Formula	Symmetry	System	Functional	Remark	Surface energy σ [J/m²]
Au6Ag	C2/m	(001) surface, 6.4 Å film	PBE+D3	doubtful: it includes the strain energy of another functional's geometry	1.7
cubic RuSe2	-	(001) facet, t_film = 5.9 Å	DFT-PBEsol	-	1.2
antifluorite Be2B	Fm-3m	(111) surface, 10.6 Å film	r2SCAN+D3(BJ)	doubtful: it includes the strain energy of another functional's geometry	2.2
Zr4CuHg	P4/mmm	(101) facet, t_film = 9.3 Å	DFT-PBE	-	1.7
wurtzite BP	P63mc	(11-20) surface, 6.3 Å film	DFT (r2SCAN)	-	1.7
NbMo	Cmmm	(100) facet, t_film = 9.7 Å	PET-MAD-S 1.6 (machine-learned potential)	-	2.9
MnP-type NiSi	-	(001) facet, t_film = 13.8 Å	DFT-PBEsol	-	2.2
zircon-type LuVO4	I41/amd	(110) surface, 7.5 Å film	DFT-PBE	-	0.7